DFT results

Q: What does r2SCAN meta-GGA give for the (11-20) surface of ZrNiSi (P63mc) (6.0 Å thick) (remark: doubtful: it includes the strain energy of another functional's geometry)?
A: The surface energy γ is 2.26 J/m².

Task: estimate the DFT (PBEsol) result for the (11-20) surface of silver gallium telluride (AgGaTe2) (R3m) (4.4 Å thick).
Answer: surface energy γ 0.17 J/m²

Task: estimate the DFT (PBEsol) result for the (001) surface of Nb3WMo2 (Imma) (13.6 Å film).
Answer: surface energy γ 2.95 J/m²

Q: What does r2SCAN meta-GGA give for the (001) surface of rock-salt yttrium monoselenide (11.4 Å thick)?
A: The surface energy γ is 0.47 J/m².

Q: What does HSE06 hybrid DFT give for the (110) surface of Pd8Si2S (C2/m) (11.5 Å thick) (remark: doubtful: it includes the strain energy of another functional's geometry)?
A: The surface energy γ is 1.29 J/m².

Task: estimate the r2SCAN meta-GGA result for the (100) surface of AgCuIn2S4 (I-42m) (14.1 Å film).
Answer: surface energy γ 0.98 J/m²

Task: estimate the PET-OMAD-S (machine-learned potential) result for the (110) surface of Ba2GaSn6 (Fm-3m) (10.8 Å thick) (remark: doubtful: the cell's symmetry or starting geometry may have kept it from a lower structure).
Answer: surface energy γ 0.40 J/m²

Q: What does DFT (PBEsol) give for the (11-20) surface of MnNi3Ga2 (P-3m1) (8.1 Å film)?
A: The surface energy γ is 1.69 J/m².

Q: What does HSE06 hybrid DFT give for the (110) surface of Ag2BiSbSe4 (Imma) (11.4 Å thick)?
A: The surface energy γ is 0.15 J/m².

Q: What does HSE06 hybrid DFT give for the (010) surface of titanium monotelluride (TiTe) (Pnma) (11.0 Å thick) (remark: doubtful: it includes the strain energy of another functional's geometry)?
A: The surface energy γ is 0.83 J/m².

Task: estimate the DFT (PBEsol) result for the (11-20) surface of HfZrN (P3m1) (8.1 Å thick).
Answer: surface energy γ 2.25 J/m²

Task: estimate the r2SCAN meta-GGA result for the (110) surface of Ti4AuZn (P4/mmm) (8.5 Å film).
Answer: surface energy γ 2.09 J/m²

Task: estimate the DFT (PBEsol) result for the (100) surface of NbW2Mo4 (I4mm) (4.7 Å thick) (remark: doubtful: the cell's symmetry or starting geometry may have kept it from a lower structure).
Answer: surface energy γ 3.80 J/m²

Q: What does r2SCAN meta-GGA give for the (11-20) surface of In5NP2Sb2 (R3m) (8.4 Å thick)?
A: The surface energy γ is 0.29 J/m².

Q: What does HSE06 hybrid DFT give for the (100) surface of Pd4Ag3Ga (I4/mmm) (8.3 Å thick) (remark: doubtful: it includes the strain energy of another functional's geometry)?
A: The surface energy γ is 1.07 J/m².

Task: estimate the r²SCAN+rVV10 result for the (110) surface of RuCo4Al5 (P4/mmm) (8.1 Å thick) (remark: doubtful: it includes the strain energy of another functional's geometry).
Answer: surface energy γ 2.71 J/m²

Q: What does MACE-MPA-0 (machine-learned potential) give for the (11-20) surface of ZrAuCu (P-6m2) (13.4 Å thick)?
A: The surface energy γ is 1.54 J/m².

Q: What does DFT (PBEsol) give for the (010) surface of SrPtCuAl5 (Imm2) (10.9 Å thick)?
A: The surface energy γ is 1.35 J/m².

Task: estimate the HSE06 hybrid DFT result for the (001) surface of CrPdAs (Pnma) (11.3 Å film) (remark: doubtful: it includes the strain energy of another functional's geometry).
Answer: surface energy γ 1.17 J/m²

Q: What does r2SCAN meta-GGA give for the (110) surface of TaNiAl2 (P4/mmm) (4.0 Å film)?
A: The surface energy γ is 1.98 J/m².

Q: What does EAM (force field) give for the (10-10) surface of Au2Cu (P-62m) (19.5 Å film)?
A: The surface energy γ is 1.33 J/m².

Q: What does r2SCAN meta-GGA give for the (010) surface of Mn2TiSe4 (Cm) (5.2 Å film)?
A: The surface energy γ is 0.52 J/m².

Q: What does r2SCAN meta-GGA give for the (100) surface of Nb2TiVO8 (Imm2) (10.0 Å thick) (remark: doubtful: a label or description may not fit the structure that was computed)?
A: The surface energy γ is 0.72 J/m².

Q: What does r2SCAN meta-GGA give for the (110) surface of ruthenium monoboride (RuB) (I41md) (6.0 Å thick)?
A: The surface energy γ is 2.80 J/m².